Calculated properties

compound	case	method	remark	result
gaseous Sn(iPr)	name: isopropyltin	binary-encounter-Bethe (BEB) theory on Hartree-Fock orbitals with an ωB97M-V threshold	not checked against measurements	maximum total electron-impact ionization cross section 13.2 Å²; E(σ_max) for electron-impact ionization 60 eV
gaseous SF5	name: sulfur pentafluoride	binary-encounter-Bethe (BEB) theory on Hartree-Fock orbitals with an ωB97M-V threshold	-	maximum total electron-impact ionization cross section 6.93 Å²
gaseous RuOF	name: fluorooxoruthenium	binary-encounter-Bethe (BEB) theory on Hartree-Fock orbitals with an ωB97M-V threshold	not checked against measurements; Hartree-Fock's electronic state may differ from DFT's; a ground state's spin is unsure	maximum total electron-impact ionization cross section 6.87 Å²; E(σ_max) for electron-impact ionization 100 eV
gaseous SnH2I2	name: dihydridodiiodotin	binary-encounter-Bethe (BEB) theory on Hartree-Fock orbitals with an ωB97M-V threshold	not checked against measurements	maximum total electron-impact ionization cross section 15.0 Å²; E(σ_max) for electron-impact ionization 54 eV
gaseous Sn(OH)2	name: dihydroxotin	binary-encounter-Bethe (BEB) theory on Hartree-Fock orbitals with an ωB97M-V threshold	not checked against measurements	maximum total electron-impact ionization cross section 7.18 Å²; E(σ_max) for electron-impact ionization 78 eV
gaseous AsCl2(OtBu)	name: (tert-butoxy)dichloroarsine	binary-encounter-Bethe (BEB) theory on Hartree-Fock orbitals with an ωB97M-V threshold	not checked against measurements	maximum total electron-impact ionization cross section 20.6 Å²; E(σ_max) for electron-impact ionization 76 eV
gaseous SiF4(PMe3)	name: tetrafluoro(trimethylphosphine)silicon	binary-encounter-Bethe (BEB) theory on Hartree-Fock orbitals with an ωB97M-V threshold	not checked against measurements	maximum total electron-impact ionization cross section 16.4 Å²; E(σ_max) for electron-impact ionization 92 eV
gaseous MeCH=NH	name: ethanimine	binary-encounter-Bethe (BEB) theory on Hartree-Fock orbitals with an ωB97M-V threshold	-	maximum total electron-impact ionization cross section 7.17 Å²
gaseous SiH3(dmp)	name: (3-dimethylaminopropyl)silane	binary-encounter-Bethe (BEB) theory on Hartree-Fock orbitals with an ωB97M-V threshold	not checked against measurements	maximum total electron-impact ionization cross section 19.7 Å²; E(σ_max) for electron-impact ionization 73 eV
gaseous C2H5Cl	name: chloroethane	binary-encounter-Bethe (BEB) theory on Hartree-Fock orbitals with an ωB97M-V threshold	-	maximum total electron-impact ionization cross section 8.83 Å²
gaseous SiF(OMe)3	name: fluorotrimethoxysilane	binary-encounter-Bethe (BEB) theory on Hartree-Fock orbitals with an ωB97M-V threshold	not checked against measurements	maximum total electron-impact ionization cross section 15.5 Å²; E(σ_max) for electron-impact ionization 91 eV
gaseous Ru(C2Me2)(CO)4	name: (2-butyne)tetracarbonylruthenium	binary-encounter-Bethe (BEB) theory on Hartree-Fock orbitals with an ωB97M-V threshold	not checked against measurements; Hartree-Fock's electronic state may differ from DFT's	maximum total electron-impact ionization cross section 24.3 Å²; E(σ_max) for electron-impact ionization 86 eV
gaseous IrCl2(NH2)	name: amidodichloroiridium	binary-encounter-Bethe (BEB) theory on Hartree-Fock orbitals with an ωB97M-V threshold	not checked against measurements; Hartree-Fock's electronic state may differ from DFT's	maximum total electron-impact ionization cross section 14.1 Å²; E(σ_max) for electron-impact ionization 75 eV
gaseous [AlMe2Cl]2	name: chlorodimethylaluminium dimer	binary-encounter-Bethe (BEB) theory on Hartree-Fock orbitals with an ωB97M-V threshold	not checked against measurements	maximum total electron-impact ionization cross section 22.9 Å²; E(σ_max) for electron-impact ionization 70 eV
gaseous PdF4	name: palladium tetrafluoride	binary-encounter-Bethe (BEB) theory on Hartree-Fock orbitals with an ωB97M-V threshold	not checked against measurements; its ionization threshold is unsure; Hartree-Fock's electronic state may differ from DFT's	maximum total electron-impact ionization cross section 7.23 Å²; E(σ_max) for electron-impact ionization 127 eV
gaseous Rh(allyl)(CO)	name: (allyl)(carbonyl)rhodium	binary-encounter-Bethe (BEB) theory on Hartree-Fock orbitals with an ωB97M-V threshold	not checked against measurements; Hartree-Fock's electronic state may differ from DFT's	maximum total electron-impact ionization cross section 16.1 Å²; E(σ_max) for electron-impact ionization 79 eV
gaseous IrF3Cl	name: chlorotrifluoroiridium	binary-encounter-Bethe (BEB) theory on Hartree-Fock orbitals with an ωB97M-V threshold	not checked against measurements; Hartree-Fock's electronic state may differ from DFT's	maximum total electron-impact ionization cross section 9.34 Å²; E(σ_max) for electron-impact ionization 102 eV
gaseous HfCp(OH)	name: (cyclopentadienyl)(hydroxo)hafnium	binary-encounter-Bethe (BEB) theory on Hartree-Fock orbitals with an ωB97M-V threshold	not checked against measurements; Hartree-Fock's electronic state may differ from DFT's; spin-contaminated	maximum total electron-impact ionization cross section 18.0 Å²; E(σ_max) for electron-impact ionization 69 eV
gaseous Mo(NH2)	name: amidomolybdenum	binary-encounter-Bethe (BEB) theory on Hartree-Fock orbitals with an ωB97M-V threshold	not checked against measurements; Hartree-Fock's electronic state may differ from DFT's; a structure keeps a stray imaginary mode	maximum total electron-impact ionization cross section 8.88 Å²; E(σ_max) for electron-impact ionization 65 eV
gaseous ZrOCl2	name: dichlorooxozirconium	binary-encounter-Bethe (BEB) theory on Hartree-Fock orbitals with an ωB97M-V threshold	not checked against measurements; Hartree-Fock's electronic state may differ from DFT's	maximum total electron-impact ionization cross section 11.3 Å²; E(σ_max) for electron-impact ionization 76 eV
gaseous GeMe2(iPr)	name: isopropyldimethylgermanium	binary-encounter-Bethe (BEB) theory on Hartree-Fock orbitals with an ωB97M-V threshold	not checked against measurements	maximum total electron-impact ionization cross section 17.8 Å²; E(σ_max) for electron-impact ionization 70 eV
gaseous Rh(thd)(CO)2	name: dicarbonyl(2,2,6,6-tetramethyl-3,5-heptanedionato)rhodium	binary-encounter-Bethe (BEB) theory on Hartree-Fock orbitals with an ωB97M-V threshold	not checked against measurements; Hartree-Fock's electronic state may differ from DFT's	maximum total electron-impact ionization cross section 38.3 Å²; E(σ_max) for electron-impact ionization 84 eV
gaseous Rh(CO)(CNMe)	name: carbonyl(methyl isocyanide)rhodium	binary-encounter-Bethe (BEB) theory on Hartree-Fock orbitals with an ωB97M-V threshold	not checked against measurements; Hartree-Fock's electronic state may differ from DFT's	maximum total electron-impact ionization cross section 14.6 Å²; E(σ_max) for electron-impact ionization 82 eV
gaseous CH2=C=CH2	name: allene	binary-encounter-Bethe (BEB) theory on Hartree-Fock orbitals with an ωB97M-V threshold	-	maximum total electron-impact ionization cross section 7.10 Å²